Q: What does PBE0-D3(BJ) give for the gas-phase reaction IrF6 → IrF5 + F?
A: The Ir-L bond length in the reactant (L = leaving ligand, bound through F) is 1.831 Å, the total Mayer-Wiberg bond order to the leaving ligand is 0.69, the inverse compliance constant of the breaking bond is 518 N/m, the net charge on the dissociating ligand in the undissociated reactant from Bader analysis is -0.48 e and the electronic dissociation energy with fragments kept at their geometries in the reactant is 361 kJ mol⁻¹.